First-principles data

KTcCl3 [C2/c]; r2SCAN+rVV10; heat of formation -1.48 eV atom⁻¹
Ca4MgO5 [C2/m]; DFT (r2SCAN); heat of formation -3.11 eV atom⁻¹
AuSe2Tl [P4/mbm]; HSEsol; heat of formation -0.21 eV atom⁻¹
Mn2Ta2O9 [C2/m]; r2SCAN+U; heat of formation -2.52 eV atom⁻¹
O14S2Te2Th2 [P21/c]; DFT (r2SCAN); heat of formation -2.21 eV atom⁻¹
O13Pb3Sb4 [R3m]; DFT (r2SCAN); heat of formation -1.52 eV atom⁻¹
BaNiP2Pd [P4/nmm]; DFT (r2SCAN); heat of formation -0.84 eV atom⁻¹
AuILa [P-3m1]; vdW-DF-cx; heat of formation -1.08 eV atom⁻¹
CoSiW [Imma]; DFT (r2SCAN); heat of formation -0.35 eV atom⁻¹
sodium hexafluorophosphate [R-3]; DFT (r2SCAN); heat of formation -2.93 eV atom⁻¹
Mg2Ti2NbN5 [P63mc]; DFT (r2SCAN); heat of formation -1.55 eV atom⁻¹
PmLuO3 [Cm]; DFT (PBEsol); heat of formation -3.50 eV atom⁻¹
LiO2Sm [Pnma]; DFT (r2SCAN); heat of formation -3.06 eV atom⁻¹
C9Mo2Ta3Zr6 [R-3m], NSP calculation; DFT (r2SCAN); heat of formation -0.77 eV atom⁻¹
CoF6LiRb2 [Fm-3m]; r2SCAN+U; heat of formation -2.78 eV atom⁻¹
BaClN3 [P21/m]; DFT (r2SCAN); heat of formation -1.08 eV atom⁻¹
F3ORh [P42/mnm]; r2SCAN+rVV10; heat of formation -1.27 eV atom⁻¹
RbF·2H2O [P4mm]; r2SCAN+rVV10; heat of formation -1.53 eV atom⁻¹
Sc2CH2 [P-3m1]; r2SCAN+rVV10; heat of formation -0.77 eV atom⁻¹
CrF4K [P-62m]; DFT (r2SCAN); heat of formation -3.12 eV atom⁻¹
F4LiTm [I41/a]; DFT (r2SCAN); heat of formation -4.11 eV atom⁻¹
BrFeMoO4 [Cm]; r2SCAN+U+rVV10; heat of formation -1.53 eV atom⁻¹
Al3FeO6 [R3]; hybrid DFT (HSE06); heat of formation -2.77 eV atom⁻¹
Na2CrTe2 [Immm]; DFT (r2SCAN); heat of formation -0.73 eV atom⁻¹
B4C4LaY [P4/m]; DFT (r2SCAN); heat of formation -0.51 eV atom⁻¹
AsEuSr [I4/mmm]; DFT (r2SCAN); heat of formation -1.12 eV atom⁻¹
FeMn4Sb5 [Cmcm]; DFT (PBE); heat of formation 0.02 eV atom⁻¹
GeMnTi [P-62m]; DFT (r2SCAN); heat of formation -0.58 eV atom⁻¹
As2MnO7 [P21]; r2SCAN+U; heat of formation -1.47 eV atom⁻¹
Cs2HfTe3 [Cmcm], NSP calculation; DFT (PBE); heat of formation -1.04 eV atom⁻¹
CuRhRuZr6 [I4cm]; DFT (PBE); heat of formation -0.36 eV atom⁻¹
tantalum phosphide [P63/mmc]; DFT (r2SCAN); heat of formation -0.53 eV atom⁻¹